Calculated properties

rhodium adatom on Rh(111) with preadsorbed iodine at an areal density of 4.0 I atoms/nm², 1.01 nm² surface supercell | rev-vdW-DF2 | d$_{min}$(Rh_ads-Rh_surf): 2.58 angstrom
RhF$_5$ on Si-terminated MnP-type RhSi(011), axes b < a < c | rev-vdW-DF2 | d$_{min}$(Rh_ads-Rh_surf): 2.70 angstrom | shortest Rh–Si bond length between adsorbate and surface: 2.81 angstrom | shortest F–Si bond length between adsorbate and surface: 1.69 angstrom | shortest F–Rh bond length between adsorbate and surface: 2.33 angstrom | longest Rh-F bond length in the adsorbate: 2.20 angstrom